According to r²SCAN+rVV10, AgScS₂ (#164) (element: Ag) has a lowest phonon frequency among zone-center optical and cell-doubling modes (dispersion-corrected r2SCAN) of 33 cm^-1.